Computed values

r2SCAN+rVV10 run on (101)-oriented alpha-cristobalite SiO2 with a silanol number of 4.9 OH/nm2 (all single silanols), reaction O-AlMe(OiPr)* + N2O → O-Al(OMe)(OiPr)* + N2 (oxidant's insertion; following O-H* + AlMe2(OiPr) → O-AlMe(OiPr)* + CH4; the grafted Al is bonded to one O and one OH of the surface), 1.63 nm² cell (remark: charges from the smooth valence density) finished: Bader charge of the reacting Al atom at the transition state = 2.46 e, Bader charge of the reacting C atom at the transition state = -0.46 e, Bader charge of the reacting N atom at the transition state = 0.01 e, Bader charge of the reacting O atom at the transition state = -0.62 e
r2SCAN+rVV10 run on RuAl(110) with 1.0 F per nm² on its terrace, etch step *Ru + *F → RuF(g) (the Ru is an adatom, and takes F from the terrace), 1.00 nm² cell (remark: r2SCAN+rVV10's magnetism here may be an artefact) finished: Bader charge of the reacting Al atom at the transition state = 2.00 e, Bader charge of the reacting Ru atom at the transition state = -0.13 e, Bader charge of the reacting F atom at the transition state = -0.72 e
r2SCAN+rVV10 run on amorphous AlOF, ligand transfer F* + SiHCl(CH3)2 → H* + SiFCl(CH3)2, which hands H to a top Al atom (originally bonded to 4 F and 2 O), 1.39 nm² cell (remark: one site of one small amorphous model; the starting site has a lower form) finished: Bader charge of the reacting Al atom at the transition state = 2.59 e, Bader charge of the reacting F atom at the transition state = -0.90 e, Bader charge of the reacting Si atom at the transition state = 2.96 e, Bader charge of the reacting H atom at the transition state = -0.72 e
r2SCAN+rVV10 run on (10-10) surface of AlN with one NH2 group on each outermost aluminum atom and one hydrogen atom on each outermost nitrogen atom, reaction N-AlMeCl* + H → N-AlCl* + CH4 (ligand's removal by a hydrogen atom; following N-H* + AlMe2Cl → N-AlMeCl* + CH4; the grafted Al is bonded to one N and one NH2 of the surface), 0.93 nm² cell (remark: charges from the smooth valence density) finished: Bader charge of the reacting Al atom at the transition state = 2.23 e, Bader charge of the reacting C atom at the transition state = -0.54 e, Bader charge of the reacting H atom at the transition state = -0.12 e
r2SCAN+rVV10 run on otherwise clean AlAs(110), reaction SiH3* → SiH2* + H* (decomposition of an adsorbed fragment; the group's H moves to a surface Al atom that is two bonds from its site, and its Si atom bonds to a surface As atom that is three or more bonds from its site) at two bonded surface atoms (Al-SiH3 and As-H), 1.36 nm² cell (remark: charges from the smooth valence density) finished: Bader charge of the reacting Al atom at the transition state = 1.99 e, Bader charge of the reacting As atom at the transition state = -1.75 e, Bader charge of the reacting Si atom at the transition state = 1.12 e, Bader charge of the reacting H atom at the transition state = -0.66 e
r2SCAN+rVV10 run on bare Pt(111) surface, reaction AlCl3 → AlCl2* + Cl* (dissociative adsorption), 1.07 nm² cell (remark: its electronic state is in doubt) finished: Bader charge of the reacting Al atom at the transition state = 2.36 e, Bader charge of the reacting Cl atom at the transition state = -0.41 e
r2SCAN+rVV10 run on amorphous Al2O3 film surface carrying 7.2 fluorine atoms per nm², ligand transfer F* + Si(CH3)3(NMe2) → NMe2* + SiF(CH3)3, which hands NMe2 to a top Al atom (originally bonded to 2 O and 2 F), 1.11 nm² cell (remark: one patch of a glass that a learned potential made; the surface is metastable, as it has a lower form) finished: Bader charge of the reacting Al atom at the transition state = 2.59 e, Bader charge of the reacting F atom at the transition state = -0.91 e, Bader charge of the reacting Si atom at the transition state = 2.98 e, Bader charge of the reacting N atom at the transition state = -1.43 e